First-principles data

Formula; System; Functional; Remark; z (mid-plane of the sheet = 0) [Å]
Ca/1T-PtS2 monolayer with one upper-face S monovacancy (one Ca atom, no substrate); adsorbed from above; r2SCAN+rVV10; this method missed its lab check; 2.02
Pb/1T-ZrS2 monolayer with one upper-face S monovacancy (one Pb atom, no substrate); as-landed position, atom supplied from below; r2SCAN+rVV10; this method missed its lab check; -3.26